DFT results

crystal  space group  method  r²SCAN linear spin-splitting constant α$_{VBM}$ [eV Å]  valence-band-edge valley splitting calculated with r²SCAN [meV]
CuZnTeI  R3m  r²SCAN with spin-orbit coupling  0.05  0.000